Calculated properties

Task: estimate the GGA-PBEsol result for the (001) surface plane of BiAlO3 [Pcca, #54] (9.8 Å thick).
Answer: surface energy σ 1.53 J m⁻²

Q: What does r2SCAN meta-GGA give for a neutral copper vacancy defect (site 3 of 3) in AuCu6Sn5 [P-6m2, #187] (simulation box of 36 atoms)?
A: The density of states within about 0.4 eV of the Fermi energy is 0.350 states/eV per atom.

Task: estimate the GGA-PBEsol result for Zr2TiN [P6_3/mmc, #194] (remark: without LO-TO splitting).
Answer: top zone-centre optical mode 500 cm^-1

Q: What does rVV10 give for a freestanding sheet of HgVO3 [P-1, #2] (2L)?
A: The theoretical smallest direct gap is 1.976 eV.